{"formula": "C8H7NdO9(001) surface", "sg": "P-1", "case": "O (out of HO) termination above O, half a plane of C, H, H (out of HO) and HO, from the bulk band edges", "xc": "r2SCAN+rVV10", "remark": "4f levels left out", "E_vac − E_VBM [eV]": 9.06}